Simulation summary

1. alpha-sodium aluminum dioxide, at 600 K: r2SCAN lattice thermal conductivity along the a axis 13 W m-1 K-1, κL,b 13 W m-1 K-1, lattice thermal conductivity along the c axis 6.0 W m-1 K-1
2. monoclinic O₆Pb₂SbY (#15), at 300 K: r2SCAN lattice component of thermal conductivity (κl) 1.4 W m-1 K-1, lattice thermal conductivity without isotope scattering 1.4 W m-1 K-1, polycrystalline lattice thermal conductivity (100 nm grain size) 1.2 W m-1 K-1, lattice component of thermal diffusivity 0.59 mm²/s, volumetric heat capacity at constant volume 2.37 MJ/(m³ K), heat-capacity-weighted anharmonic phonon linewidth as a percentage of frequency 5.2
3. monoclinic B₂Ni₃O₈Pt (#12), at 600 K: r²SCAN+U lattice thermal conductivity along the a axis 5.8 W m-1 K-1, κL,b 15 W m-1 K-1, lattice thermal conductivity along the c axis 9.8 W m-1 K-1
4. rhombohedral Ba₃InLaO₆ (#167), at 600 K: r2SCAN lattice component of thermal conductivity (κl) 1.9 W m-1 K-1, lattice thermal conductivity without isotope scattering 1.9 W m-1 K-1, polycrystalline lattice thermal conductivity (100 nm grain size) 1.6 W m-1 K-1, lattice component of thermal diffusivity 0.84 mm²/s, volumetric heat capacity at constant volume 2.26 MJ/(m³ K), heat-capacity-weighted anharmonic phonon linewidth as a percentage of frequency 7.2